According to rev-vdW-DF2, the band of the antisymmetric Si-O stretch of O bonded to two Si (one mode per cell) at the reacting site after the step O-H* + SiMe3Cl → O-SiMe2Cl* + CH4 on α-cristobalite SiO₂(101) with a single-silanol density of 4.9 nm⁻² (1.6 nm² cell) (remark: the product may have lower forms) has a mean length of the bonds involved in the stretch of 1.635 Å.